{"formula": "bare hexagonal La2O3(0001)", "case": "ligand transfer O* + SF4 → O-SF3* + F*, which hands F to a top La atom (originally bonded to 6 O), 1.20 nm² cell", "xc": "RPBE//r2SCAN+rVV10", "remark": "not checked against measurements", "activation barrier (from the adsorbed state) [eV]": 0.01, "transition-state energy (relative to the separated reactants) [eV]": -0.38, "reverse barrier [eV]": 0.45}
{"formula": "adsorbate-free Cu(100)", "case": "reaction MoCl5 → MoCl4* + Cl* (dissociative adsorption), cell cross-section 1.01 nm² parallel to the surface", "xc": "rev-vdW-DF2//r2SCAN+rVV10", "remark": "r2SCAN+rVV10 missed its lab check on barriers; the saddle may be that of another motion", "activation barrier (from the adsorbed state) [eV]": 0.22, "transition-state energy (relative to the separated reactants) [eV]": -2.96, "reverse barrier [eV]": 0.49}
{"formula": "hydroxylated monoclinic HfO2(-111), with 2.3 terminal OH and 2.3 bridging OH per nm²", "case": "reaction O-SiH2(NHtBu)* + H2O → O-SiH2(OH)* + tBuNH2 (co-reactant's ligand exchange; following O-H* + SiH2(NHtBu)2 → O-SiH2(NHtBu)* + tBuNH2; the grafted Si is bonded to two O of the surface), 1.31 nm² cell", "xc": "RPBE//r2SCAN+rVV10", "remark": "r2SCAN+rVV10 missed its lab check on barriers; a higher saddle may lie on the way; the barrier may be largely the molecule's release from another site", "activation barrier (from the adsorbed state) [eV]": 1.93, "transition-state energy (relative to the separated reactants) [eV]": 1.25}
{"formula": "amorphous-phase HfSiO4", "case": "reaction Si-O + H2S → Si-SH + H-O of one molecule with one Si-O bond, for cleavage of an individual 1.63 Å Si–O bond chosen for a low-lying transition state, target Si bearing 4 O, departing O shared by 1 Si and 1 Hf, bridging angle 121°", "xc": "PBE0-D3(BJ) on r2SCAN+rVV10 geometries", "remark": "barely checked against measurements; a learned potential made the glass; other bonds change too; probably about 0.2 eV too low, to judge by coupled cluster on molecules; the search is unsure in glasses with a metal; the highest of 2 saddles; includes the molecule's move from another atom, where it may react more easily", "activation barrier (from the molecule's lowest state beside the bond) [eV]": 1.69}
{"formula": "fluorinated bixbyite In2O3(111), with 10.1 F per nm²", "case": "etch step HF(g) → F (on 1 In) + H (on 1 O) (HF splitting its H-F bond, starting over In and O), 1.78 nm² cell", "xc": "ωB97M-V//r2SCAN+rVV10", "remark": "not checked against measurements; a higher saddle may lie on the way; the surface has many forms, and lower ones may exist", "activation barrier (from the adsorbed state) [eV]": 0.65, "transition-state energy (relative to the separated reactants) [eV]": -0.36, "reverse barrier [eV]": 0.18}
{"formula": "α-cristobalite SiO2(101) with 4.9 single silanols per nm²", "case": "reaction O-VCl3* + H2O → O-VCl2(OH)* + HCl (co-reactant's ligand exchange; following O-H* + VCl4 → O-VCl3* + HCl; the grafted V is bonded to one O and one OH of the surface), 1.63 nm² cell", "xc": "HSE06-D3(BJ)//r2SCAN+rVV10 with a ωB97M-V cluster correction", "remark": "r2SCAN+rVV10 missed its lab check on barriers", "activation barrier (from the adsorbed state) [eV]": 0.88, "transition-state energy (relative to the separated reactants) [eV]": -0.15, "reverse barrier (from the adsorbed products) [eV]": 0.17, "overall barrier (largest rise from any state to a later one, desorption included) [eV]": 1.14}
{"formula": "otherwise H-terminated (110) face of diamond", "case": "reaction BH2* → BH* + H* (decomposition of an adsorbed fragment; the group's H moves to a surface C atom that is bonded to its site) at two bonded surface atoms (C-BH2 and bare C), calculated in a cell of 1.07 square nanometers", "xc": "HSE06-D3(BJ)//r2SCAN+rVV10 with a CCSD(T) cluster correction", "remark": "r2SCAN+rVV10 missed its lab check on barriers; other bonds change too; the surface rearranged as it relaxed", "activation barrier [eV]": 1.39, "reverse barrier [eV]": 1.27}
{"formula": "clean (10-10) face of GaN", "case": "reaction N2H4(g) → NH2* + NH2* (dissociative adsorption; NH2 goes to the Ga atom and NH2 to the N atom) at two bonded surface atoms (bare Ga and bare N), cell cross-section 1.32 nm² parallel to the surface", "xc": "HSE06-D3(BJ)//r2SCAN+rVV10", "remark": "r2SCAN+rVV10 missed its lab check on barriers; its electronic state is in doubt", "activation barrier (from the adsorbed state) [eV]": 3.42, "transition-state energy (relative to the separated reactants) [eV]": 1.31, "reverse barrier [eV]": 3.27}